Simulation summary

formula; system; functional; remark; high-frequency dielectric constant perpendicular to the c axis; high-frequency relative permittivity ε_∞ along c
wurtzite GaN with Gd on 4.17% of the cation sites; stress-free, one quasi-random Ga46Gd2N48 cell; DFT (PBEsol); the same calculation in r2SCAN+rVV10 missed its lab check; 6.00; 6.17
wurtzite AlN:Mg,Hf (12.5 cation% Mg, 12.5 cation% Hf, dopants filling adjacent basal cation planes sequentially); relaxed lattice, Al36Mg6Hf6N48 simulation cell; DFT-LDA; the same calculation in r2SCAN+rVV10 missed its lab check; 5.07; 5.15
Ca and Nb co-doped wurtzite GaN (4.17% and 2.08% of cation sites, respectively); no applied stress, one SQS realization with cell contents Ga45Ca2NbN48; r2SCAN meta-GGA; the same calculation in r2SCAN+rVV10 missed its lab check; 5.54; 5.71
Zn and Hf co-doped wurtzite AlN (8.33% and 8.33% of cation sites, respectively); (0001) layer biaxially strained by +2%, one Al40Zn4Hf4N48 quasirandom cell, no configurational averaging; DFT (PBEsol); the same calculation in r2SCAN+rVV10 missed its lab check; 5.07; 5.39
Ca and Ta co-doped wurtzite GaN (4.17% and 2.08% of cation sites, respectively); no applied stress, one SQS realization with cell contents Ga45Ca2TaN48; r2SCAN meta-GGA; the same calculation in r2SCAN+rVV10 missed its lab check; 5.50; 5.67
Y-doped wurtzite AlN with Y on 4.17% of cation sites; no applied stress, one SQS realization with cell contents Al46Y2N48; HSE06 hybrid DFT; the same calculation in r2SCAN+rVV10 missed its lab check; 4.25; 4.41
Ga-doped wurtzite AlN with Ga on 83.3% of cation sites; no applied stress, one SQS realization with cell contents Ga40Al8N48; DFT (PBEsol); the same calculation in r2SCAN+rVV10 missed its lab check; 5.57; 5.76
wurtzite Al0.67Sc0.33N with Be on 6.25% of the cation sites and compensating vacancies on 2.08% of the N sites; stress-free, one quasi-random Al29Sc16Be3N47 cell; r2SCAN+rVV10; this method missed its lab check; 5.02; 5.28
Ca and Ti co-doped wurtzite AlN (8.33% and 8.33% of cation sites, respectively); no applied stress, one SQS realization with cell contents Al40Ca4Ti4N48; r2SCAN+rVV10; this method missed its lab check; 4.72; 4.99
Gd-doped wurtzite GaN with Gd on 33.3% of cation sites; no applied stress, one SQS realization with cell contents Ga32Gd16N48; r2SCAN+rVV10; this method missed its lab check; 6.27; 6.29
wurtzite AlN with La on 8.33% of the cation sites, with the dopants filling whole columns along c; stress-free, Al44La4N48 cell; DFT (PBEsol); the same calculation in r2SCAN+rVV10 missed its lab check; 5.11; 5.18
wurtzite Al0.75Sc0.25N with Hf on 6.25% of the cation sites and compensating vacancies on 2.08% of the cation sites; (0001) film at -1% biaxial strain, one quasi-random Al32Sc12Hf3N48 cell; DFT (PBEsol); the same calculation in r2SCAN+rVV10 missed its lab check; 5.41; 5.78
wurtzite AlN with Ca on 4.17% of the cation sites and O on 4.17% of the anion sites; stress-free, one quasi-random Al46Ca2N46O2 cell; DFT-LDA; the same calculation in r2SCAN+rVV10 missed its lab check; 4.47; 4.68
Nd-doped wurtzite AlN with Nd on 4.17% of cation sites; no applied stress, one SQS realization with cell contents Al46Nd2N48; HSE06 hybrid DFT; the same calculation in r2SCAN+rVV10 missed its lab check; 4.32; 4.47
La-doped wurtzite Al0.75Sc0.25N with La on 16.7% of cation sites; no applied stress, one SQS realization with cell contents Al28Sc12La8N48; DFT-LDA; the same calculation in r2SCAN+rVV10 missed its lab check; 6.24; 6.36
Ga-doped wurtzite AlN with Ga on 50% of cation sites; no applied stress, one SQS realization with cell contents Al24Ga24N48; DFT (PBEsol); the same calculation in r2SCAN+rVV10 missed its lab check; 5.12; 5.32
Be and Ge co-doped wurtzite AlN (8.33% and 8.33% of cation sites, respectively); no applied stress, one SQS realization with cell contents Al40Be4Ge4N48; r2SCAN+rVV10; this method missed its lab check; 4.34; 4.56
Ge-doped wurtzite Al0.67Sc0.33N with Ge on 18.8% of cation sites and charge-compensating vacancies on 6.25% of cation sites; no applied stress, one SQS realization with cell contents Al20Sc16Ge9N48; DFT (PBEsol); the same calculation in r2SCAN+rVV10 missed its lab check; 5.75; 5.99
Ca and Hf co-doped wurtzite GaN (8.33% and 8.33% of cation sites, respectively); (0001) layer biaxially strained by -2%, one Ga40Ca4Hf4N48 quasirandom cell, no configurational averaging; r2SCAN meta-GGA; the same calculation in r2SCAN+rVV10 missed its lab check; 5.52; 5.82
Al0.75Sc0.25N:P (wurtzite, 8.33% of anion sites substituted); no applied stress, one SQS realization with cell contents Al36Sc12P4N44; r2SCAN+rVV10; this method missed its lab check; 5.30; 5.71
In and La co-doped wurtzite AlN (12.5% and 12.5% of cation sites, respectively); no applied stress, one SQS realization with cell contents Al36In6La6N48; r2SCAN+rVV10; this method missed its lab check; 5.23; 5.38
Mg and Zr co-doped wurtzite GaN (4.17% and 4.17% of cation sites, respectively); no applied stress, one SQS realization with cell contents Ga44Mg2Zr2N48; DFT (PBEsol); the same calculation in r2SCAN+rVV10 missed its lab check; 5.94; 6.15
wurtzite AlN with Mg on 16.7% of the cation sites and Zr on 16.7% of the cation sites; (0001) film at +3% biaxial strain, one quasi-random Al32Mg8Zr8N48 cell; DFT (PBEsol); the same calculation in r2SCAN+rVV10 missed its lab check; 5.47; 5.82
La-doped wurtzite GaN with La on 33.3% of cation sites; (0001) layer biaxially strained by +3%, one Ga32La16N48 quasirandom cell, no configurational averaging; r2SCAN+rVV10; this method missed its lab check; 6.99; 6.78